{"compound": "β-Si3N4", "space_group": "P63/m", "system": "interstitial C, net spin 2 μB at charge 0 and 1 μB at charge -1", "method": "r2SCAN", "mass-weighted displacement ΔQ between the charge states (0/-1) [amu^½ Å]": 2.85, "largest displacement of an atom between the charge states (0/-1) [Å]": 0.37}
{"compound": "monoclinic HfO2", "space_group": "P21/c", "system": "interstitial F, net spin 1 μB at charge 0 and 0 μB at charge -1, in a metastable form at charge -1", "method": "HISS", "mass-weighted displacement ΔQ between the charge states (0/-1) [amu^½ Å]": 4.22, "largest displacement of an atom between the charge states (0/-1) [Å]": 0.31}
{"compound": "alpha-quartz SiO2", "system": "carbon atom occupying a silicon lattice site (CSi), net spin 1 μB at charge -1 and 0 μB at charge -2", "method": "r2SCAN", "remark": "it has rearranged away from the named sites; one charge is never the lowest (negative U); the same atoms are lower as another defect", "mass-weighted displacement ΔQ between the charge states (-1/-2) [amu^½ Å]": 4.08, "largest displacement of an atom between the charge states (-1/-2) [Å]": 0.45}
{"compound": "Si-I", "system": "interstitial hafnium (Hf_i), net spin 2 μB at charge +2 and 3 μB at charge +1", "method": "HSE06", "remark": "the spin is unsure", "mass-weighted displacement ΔQ between the charge states (+2/+1) [amu^½ Å]": 0.96, "largest displacement of an atom between the charge states (+2/+1) [Å]": 0.06}
{"compound": "wurtzite GaN", "space_group": "P63mc", "system": "potassium atom occupying a gallium lattice site (KGa), net spin 1 μB at charge +1 and 2 μB at charge 0", "method": "HSE06", "remark": "the spin is unsure; may be a broken-symmetry spin state", "mass-weighted displacement ΔQ between the charge states (+1/0) [amu^½ Å]": 2.03, "largest displacement of an atom between the charge states (+1/0) [Å]": 0.15}
{"compound": "4H-SiC", "space_group": "P63mc", "system": "platinum atom occupying a silicon lattice site (PtSi), on the hexagonal site of Si, net spin 0 μB at charge +2 and 1 μB at charge +1", "method": "r2SCAN", "mass-weighted displacement ΔQ between the charge states (+2/+1) [amu^½ Å]": 0.68, "largest displacement of an atom between the charge states (+2/+1) [Å]": 0.08}